First-principles data

trigonal CoNi2Si6 (#164), -3% biaxial strain parallel to (0001) | r²SCAN+rVV10 | density of states within about 0.2 eV of the Fermi level 0.114 states/eV per atom | energy relative to the unstrained cell 30.21 meV/atom | mean in-plane stress, positive in tension -13.89 GPa